Within DSH+SOC, PbLaKSeTe2 (No. 63) is found to have a calculated band gap of 1.3 eV. Zr3Mg (Pmmm) was studied in DFT-PBEsol (remark: doubtful), where its mean Fermi velocity equals 2.453 10⁵ m/s. WCo3 (No. 139) was studied in DFT (LDA), where its net magnetic moment equals 0.3 μB per atom. Li12SbAs3 (No. 221) was studied in DFT (LDA), where its calculated band gap equals 0.9 eV. Hf2ZrS4Se2 (No. 156) was studied in r2SCAN+D3(BJ), where its formation energy equals -1.8 eV per atom. Na2YScSe2S2 (No. 10) was studied in DFT (LDA) (remark: doubtful), where its mean electron effective mass equals 0.54 electron masses. Fe6BSi2 (No. 189) was studied in DFT-r2SCAN, where its density of states within about 0.4 eV of the Fermi level equals 0.418 states/eV per atom, its spin polarisation near the Fermi level equals -55.69 %, its highest zone-centre vibration of the computed cell equals 611.3 cm⁻¹ and its largest spin moment on one atom equals 2.498 μB. MgZnSeTe (R3m) was studied in DFT-PBEsol, where its elastic Debye temperature equals 222.5 K. MgCd4Se4S (No. 1) was studied in PBEsol+D3(BJ) (remark: doubtful: it includes the strain energy of another functional's geometry), where its formation energy equals -0.6 eV per atom. SnZnSe2 (No. 160) was studied in rVV10, where its elastic constant C13 equals 13.38 GPa, its elastic constant C33 equals 33.96 GPa, its elastic constant C44 equals 7.37 GPa and its Poisson's ratio (Hill average) equals 0.297. Rb2TiBr4I2 (No. 12) was studied in DFT-r2SCAN (remark: doubtful), where its mean electron effective mass equals 2.06 electron masses. NaTlFe2O4 (No. 5) was studied in DFT-HSE06, where its net magnetic moment equals 0.0 μB per atom.